Computed values

When a (11-20) slab of CaNiSi2 in #194 (thickness t = 7.7 Å) is calculated with r2SCAN+rVV10, the surface formation energy is 1.33 J/m².
We ran DFT (r2SCAN) on the (101) surface of WFe5Al4 in P4/mmm (8.5 Å film) (remark: doubtful: the cell isn't fully relaxed) and found that its surface formation energy is 2.19 J/m².